Computed values

With DFT-r2SCAN, we obtain for In5Pu (space group Cmmm) a bulk modulus of 51 GPa.
Calculations on defect chalcopyrite In2HgTe4 with r²SCAN+rVV10 yield a shear modulus of 15 GPa and a Young's modulus of 38 GPa.
With HSE06+D3, we obtain for Sr(SH)I (space group P63mc) a calculated band gap of 4.81 eV.
With DFT-r2SCAN, we obtain for FePt8 (space group I4/mmm) a net moment of 0.66 μB/atom.
Calculations on BaCdS2 (space group Pnma) with DFT-r2SCAN yield a density-of-states mass of the electrons of 0.33 mₑ, a density-of-states mass of the holes of 2.76 mₑ, an electrons' least distance to the next band, among the states near their edge of 0.27 eV, an electron mass in the lightest direction of 0.28 mₑ, an electron mass in the heaviest direction of 0.46 mₑ and a distance from the electrons' edge to the other spin's of 0.00 eV.
Calculations on ZnSc3C (space group Imma) with DFT-r2SCAN yield a phonon-limited resistivity at 300 K along the best direction in r2SCAN, with any correction for spin-orbit coupling of 139.00 μΩ cm.
Calculations on In2Y6O (space group Fm-3m) (wavelength: 555, thickness: 200) with PBEsol, from the optical spectrum yield a plasma energy of the free electrons of 2.98 eV.
Calculations on ZnMg2Te3 (space group Cmc21) with DFT-HSE06 yield a volume of 32.2 Å³/atom.
Calculations on Ca2AgGaTe4 (space group I-42m) with ensemble Monte Carlo (on r²SCAN's valleys corrected by HSE06) (remark: with the atoms held under strain) yield a fall of the electrons' velocity between the field of its maximum and twice that field of 23 %, a maximum drift velocity of electrons of 0.72 10⁷ cm/s, a field at which electrons reach 90% of their maximum velocity of 22 kV/cm, an electron mobility along the field by Monte Carlo of 360 cm²/(V s), a field at the electrons' peak velocity of 32 kV/cm and a mean energy of electrons at 20 kV/cm of 0.067 eV.
With r²SCAN+U, we obtain for CuCo2SiO5 (space group C2/m) a volume of 11.6 Å³/atom.
Calculations on ordered MgSnAs1.5P0.5 (space group C2) with strained cells' levels (r²SCAN, without spin-orbit coupling) yield an electrons' deformation potential of 4.3 eV.
Calculations on ZrCeSrBaO6 (space group P-1) with Boltzmann equation in r²SCAN yield a share of the lattice thermal conductivity that is tunnelling between modes at 300 K by the Boltzmann equation in r2SCAN of 34.30 %, a ratio of the best direction's lattice thermal conductivity to the worst's at 300 K by the Boltzmann equation in r2SCAN of 1.16, a lattice thermal conductivity in its worst direction at 300 K by the Boltzmann equation in r2SCAN of 1.48 W/(m K), a mean width of the phonons, as a share of their frequency, in r2SCAN at 300 K of 5.2 % and a mean lattice thermal conductivity in r2SCAN at 300 K of 1.61 W/(m K).